First-principles data

A surface Al atom (bonded to 4 O and F, and to O of the adsorbate; 1.9 Å below the adsorbate-free surface's top heavy atom) beside intact adsorbed N2O on amorphous Al2O3 with 7.2 F per nm² (coverage 0.90 per nm²) was studied in r2SCAN ΔSCF on r2SCAN+rVV10 geometries (remark: its lab check passed, but had no case like this; one small patch, and a learned potential made the glass; the surface is metastable, as it has a lower form), where its EB(Al 2p3/2) − EB(substrate Al 2p3/2) equals 0.89 eV, its initial-state part of BE(Al 2p3/2) − BE(substrate Al 2p3/2) equals 0.73 eV and its final-state contribution to the Al 2p3/2 core-level shift relative to the substrate peak equals 0.16 eV.

Within PBEsol ΔSCF on r2SCAN+rVV10 geometries, a surface Al atom (bonded to 6 Ni and 4 Al, and to O of the adsorbate; level with the adsorbate-free surface's top heavy atom; one of 2 alike) beside reacted N2O (split into N2 (on Ni) and O (on Al and Ni)) on clean NiAl(110) slab (coverage 1.08 per nm²) (remark: its lab check passed, but had no case like this; other products may be lower) is found to have an EB(Al 2p3/2) − EB(substrate Al 2p3/2) of 0.35 eV.

Within PBEsol ΔSCF on r2SCAN+rVV10 geometries, an Al atom (bonded to 3 C, and to O of the surface) of intact adsorbed AlEt3 on amorphous SiO2 with 4.1 OH groups/nm² (coverage 0.69 per nm²) (remark: not checked against measurements; one small patch, and a learned potential made the glass; the surface is metastable, as it has a lower form; at best metastable, as a reacted form is lower) is found to have an Al 2p3/2 core-level shift relative to Al bonded to 3 C in gas-phase AlEt3 of -1.28 eV.

Within r2SCAN ΔSCF on r2SCAN+rVV10 geometries, an Al atom (in C2H6Al; bonded to 2 C, and to 2 N of the surface) of reacted AlMe3 (split into C2H6Al (on Al and N) and CH3 (on Al)) on clean AlN(10-10) slab (coverage 1.08 per nm²) (remark: not checked against measurements; other products may be lower) is found to have a ΔBE(Al 2p3/2) vs. Al bonded to 3 C in AlMe3(g) of -0.77 eV, an initial-state part of the Al 2p3/2 shift (relative to Al bonded to 3 C in gaseous AlMe3) of 0.91 eV and a final-state (screening) part of the Al 2p3/2 shift (relative to Al bonded to 3 C in gaseous AlMe3) of -1.68 eV.

Within r2SCAN ΔSCF on r2SCAN+rVV10 geometries, a surface Al atom (bonded to 6 Ru and 3 Al, and to Cl of the adsorbate; level with the adsorbate-free surface's top heavy atom) beside reacted AlCl3 (split into AlCl2 (on Ru) and Cl (on Al and Ru)) on clean RuAl(110) slab (coverage 1.00 per nm²) (remark: its lab check passed, but had no case like this; other products may be lower) is found to have an EB(Al 2p3/2) − EB(substrate Al 2p3/2) of 0.85 eV, an initial-state part of BE(Al 2p3/2) − BE(substrate Al 2p3/2) of 0.92 eV and a final-state contribution to the Al 2p3/2 core-level shift relative to the substrate peak of -0.07 eV.